Compound; Symmetry; System; Theory; Computed E_g (direct) [eV]
triclinic ordered Al0.25In0.75Se; P1, No. 1; free-standing 2D crystal, 1-layer-thick film; PBE0@PBE; 3.430